DFT results

crystal, space group, system, functional, remark, density of states within about 0.2 eV of the Fermi level [states/eV per atom]
AuMgBa, "P-62m, #189", +1.5% uniaxial strain parallel to [11-20], DFT-PBEsol, "doubtful: the cells may differ in a second way, such as a distortion that only some of them made, so their differences needn't come from the stated change", 0.758
Al4Ru3, "R-3m, #166", -, DFT-HSE06, -, 0.307
Nb3TiCN3, "P3m1, #156", -2.4% uniaxial strain parallel to [11-20], DFT (LDA), -, 0.413
Pd3Se4, "C2/m, #12", -1% uniaxial strain parallel to [100], DFT-HSE06, -, 0.343